Simulation summary

Compound, Symmetry, Case, Method, Remark, Result, lab value
TiVAl2, P4/mmm, -, PBEsol, -, volume 14.8 Å³/atom, -
TaW3S7Te, P1, "neutral S vacancy (site 5 of 7), 24-atom cell", r2SCAN+D3(BJ), -, density of states within about 0.4 eV of the Fermi level 0.259 states/eV per atom, -
HfGe2BiO8, #119, "(100) facet, film 10.2 angstroms in thickness", HSE06, doubtful: it includes the strain energy of another functional's geometry, surface energy 0.70 J/m2, -
TiRhCoSn, F-43m, "Ga substituting for Sn, 1 in 8", r2SCAN, not the ground state, density of states within about 0.4 eV of the Fermi level 0.266 states/eV per atom; spin polarisation near the Fermi level 82.02 %; net spin moment of the cell 15 μB; largest spin moment on one atom 1.614 μB, -
LaAg2Zn10, #2, -, r2SCAN, -, lattice constant a 5.245 Å; lattice constant b 6.904 Å; lattice constant c 6.938 Å, -
HfMnPd6, #194, "Fe substitutional on Mn, substituted fraction x = 1/4", PBEsol, -, density of states within about 0.4 eV of the Fermi level 0.675 states/eV per atom; spin polarisation near the Fermi level 9.54 %; net spin moment of the cell 15.53 μB; largest spin moment on one atom 3.890 μB, -
KH2MnPO5, Pmn21, "(100) surface, 8.5 Å film", PET-OMat-S (machine-learned potential), not the ground state, surface energy 0.47 J/m2, -
InAl3As4, P3m1, "(11-20) surface, 10.2 Å film", PBEsol, -, ionization potential 5.27 eV, -
CaY3, P63/mmc, "(10-10) surface, 12.6 Å film", HSE06, doubtful: it includes the strain energy of another functional's geometry, surface energy 0.70 J/m2, -
Hf6CuAs2, P31m, "neutral Hf-on-As antisite, 27-atom cell, from the pure elements", PBEsol, -, formation energy 3.99 eV, -
Nb5Si3, I4/mcm, -, PBEsol, -, density of states within about 0.4 eV of the Fermi level 0.418 states/eV per atom, -
Pt3Ni, #47, "(110) facet, film 4.4 angstroms in thickness", HSE06, -, magnetic moment 0.67 μB/atom, -
Cu2HgSiSTe3, #8, "As substitutional on Te (site 1 of 2), substituted fraction x = 1/12", HSE06, doubtful: it includes the strain energy of another functional's geometry, substitution energy 0.98 eV, -
BaIr2Sn2, #67, "Pt substitutional on Ir (4-fold site), substituted fraction x = 1/12", PBEsol, -, substitution energy -0.69 eV, -
wurtzite gallium(III) arsenide, -, "Bi substitutional on Ga, substituted fraction x = 1/18", DD-r2SCANH, -, calculated widest gap near the Fermi level 0.510 eV; calculated gap between filled and empty levels 0.510 eV, "undoped GaAs (phase not stated): band gap = 1.42 eV (298 K, direct, intrinsic)"
ScAuAg, I4mm, "(110) surface, 5.0 Å film", r2SCAN, -, mean distance to the nearest neighbour 2.801 Å; distance between the film's outermost nuclei 2.520 Å; shortest distance between two atoms 2.769 Å, -
Zr3Ni4Ge2Si2, #71, -, PBEsol, -, volume 14.3 Å³/atom, -
CoAgCu4, #99, "(110) facet, film 5.5 angstroms in thickness", WC, -, work function 4.34 eV, -
SrRu2IrGa4, R-3m, -, HISS, -, density of states within about 0.4 eV of the Fermi level 0.397 states/eV per atom, -
Sr3YZn4, #123, -, PET-MAD-S 1.6 (machine-learned potential), -, formation energy -0.23 eV/atom, -
Sc5Pd4Al, -, "film, in (101) orientation,, ≈10-Å-thick layer, film plane {510} in the underlying cubic frame, outermost Pd exchanged for Ni", HSE06, -, work function 3.70 eV, -
SrVO3, #11, "Bi substitutional on vanadium, substituted fraction x = 1/6", HSE06, -, calculated gap between filled and empty levels 1.950 eV; net spin moment of the cell 4 μB; largest spin moment on one atom 0.792 μB, -
Mg4In2N, #141, "(110) facet, film 6.2 angstroms in thickness", PBEsol, -, surface energy 1.04 J/m2, -
Zr4C3P, #194, -, LDA, -, density of states within about 0.4 eV of the Fermi level 0.230 states/eV per atom, -